Q: What does transition-state theory on r2SCAN+rVV10 give for (cyclopentadienyl)trimethoxohafnium adsorbed on a full inhibitor layer of (dimethylamino)trimethylsilane (bound by SiMe3(NMe2) + H* → SiC3H9* + C2H7N; 2.5 per nm²) on a-HfO2 (6.7 OH/nm²) (1.19 nm² slab cell, gas phase at 10 Pa) (remark: not checked against measurements; one patch of a glass that a learned potential made; with estimated vibrations)?
A: The log10 of the equilibrium fractional coverage by the intact molecule, ignoring reactions (250 °C) is -6.7.

Q: What does transition-state theory on rev-vdW-DF2//r2SCAN+rVV10 give for MoO2Cl2 adsorbed on a full inhibitor layer of aniline (bound by aniline → C6H6N* + ½ H2; 2.7 per nm²) on pristine W(110) (1.48 nm² slab cell, gas phase at 10 Pa) (remark: not checked against measurements; with estimated vibrations)?
A: The log10 of the equilibrium fractional coverage by the intact molecule, ignoring reactions (400 °C) is 0.0.

Task: estimate the transition-state theory on rev-vdW-DF2//r2SCAN+rVV10 result for Mo(CO)6 adsorbed on a full inhibitor layer of butanoic acid (bound by nPrCOOH → C4H7O2* + ½ H2; 5.6 per nm²), less one molecule per cell, on clean TiN(100) (1.78 nm² slab cell, gas phase at 10 Pa) (remark: not checked against measurements; with estimated vibrations).
Answer: log10 of the equilibrium fractional coverage by the intact molecule, ignoring reactions (250 °C) -10.3

Task: estimate the transition-state theory on optB88-vdW//r2SCAN+rVV10 result for tris(dimethylamino)silane adsorbed on a full inhibitor layer of (dimethylamino)trimethylsilane (bound by SiMe3(NMe2) + H* → SiC3H9* + C2H7N; 0.7 per nm²) on methylated a-SiO2 slab modeling SiOCH, bearing 2.8 Si-CH3 groups and 1.4 OH groups per nm² (1.45 nm² slab cell, gas phase at 10 Pa) (remark: not checked against measurements; one patch of a glass that a learned potential made; the slab may have a lower form; with estimated vibrations).
Answer: log10 of the equilibrium fractional coverage by the intact molecule, ignoring reactions (250 °C) -5.2